With r2SCAN+rVV10, we obtain for RbAmPS$_{4}$ [P2$_{1}$/m] a magnetisation of 0.46 T.
Calculations on Sc7Ru2Se2 [Imm2] with r²SCAN yield a magnetisation of 0.026 T and a spin polarisation at Fermi level of -26 %.
With r²SCAN, we obtain for Na2AgNpSe4 [P2/m] a magnetisation of 0.12 T and a spin polarisation at Fermi level of 41 %.
Calculations on cesium scandium uranium sulfide (Cs2Sc2US6) [C2/m] with r2SCAN+rVV10 yield a magnetisation of 0.074 T.
Calculations on Cr$_{5}$Ir [Cmmm] with r²SCAN yield a magnetisation of 0.44 T and a spin polarisation at Fermi level of 91 %.
With r2SCAN+rVV10, we obtain for Fr$_{6}$At$_{2}$Br$_{3}$ [C2/m] a magnetisation of 0.014 T and a spin polarisation at Fermi level of 62 %.
With r²SCAN, we obtain for NbV6Mo3 [P21/m] a magnetisation of 0.12 T and a spin polarisation at Fermi level of -18 %.
With r2SCAN+rVV10, we obtain for potassium cerium bismuth sulfide (K3CeBi2S6) [C2/m] a magnetisation of 0.036 T.
Calculations on Y$_{10}$SiSb$_{5}$ [Pmc2$_{1}$] with r2SCAN+rVV10 yield a magnetisation of 0.034 T and a spin polarisation at Fermi level of 0.0 %.
Calculations on La4InSb2 [I-42d] with r2SCAN+rVV10 yield a magnetisation of 0.031 T and a spin polarisation at Fermi level of 10 %.
Calculations on BiCu2RuO6 [C2/c] with r²SCAN yield a magnetisation of 0.092 T and a spin polarisation at Fermi level of 100 %.
Calculations on Ni$_{8}$Al [I4/mmm] with r²SCAN yield a magnetisation of 0.49 T and a spin polarisation at Fermi level of -58 %.
With r²SCAN, we obtain for Zr$_{4}$FeGa [P4/mcc] a magnetisation of 0.10 T and a spin polarisation at Fermi level of -13 %.
With r²SCAN, we obtain for Li$_{2}$ScTiS$_{4}$ [P2/m] a magnetisation of 0.085 T and a spin polarisation at Fermi level of 99 %.
With r2SCAN+rVV10, we obtain for CuC$_{10}$N$_{2}$H$_{8}$Br$_{4}$ [P$\bar{1}$] a magnetisation of 0.034 T.
Calculations on LaFeGa [C2/m] with r²SCAN yield a magnetisation of 0.31 T and a spin polarisation at Fermi level of -25 %.